Calculated properties

[GGA-PBEsol] cubic MoAl2 (space group Fm-3m): ρ_calc = 4.550 g/cm³, average nearest-neighbor distance = 2.609 Å, lattice constant a = 6.026 Å, mean distance d_avg of the 8 nearest atoms from the Mo site = 2.609 Å
[GGA-PBEsol] cubic Zr4CN3 (space group Pm-3m), -2.4% (001) biaxial strain: ρ_calc = 7.525 g/cm³, average nearest-neighbor distance = 2.236 Å, minimum first-shell distance around C = 2.236 Å, longest C–X distance (X = first-shell neighbor) = 2.312 Å, lattice strain perpendicular to the (001) planes = 0.928 %